Within r²SCAN+rVV10, the etch step (*O)3Si(OH) + HF(g) → (*O)3SiF + H2O(g) (HF replacing OH) on amorphous SiO<sub>2</sub> with a free OH density of 1.4 nm⁻² (initial d(Si-O) = 1.62, 1.63, 1.65, 1.66 Å at the reacting Si, 1.62 Å bond broken, cell area 1.45 nm²) (remark: one patch of a glass that a learned potential made; one site of one small amorphous model; the surface is metastable, as it has a lower form) is found to have a slab HOMO energy vs. vacuum after reaction, with any gas-phase product removed of -8.04 eV, a lowest unoccupied energy level of the slab relative to vacuum after the reaction step and removal of any gaseous product of -2.27 eV and a Δμ<sub>⊥</sub> per cell (outward positive, post-step minus pre-step surface, any gas product gone) of -0.06 e Å.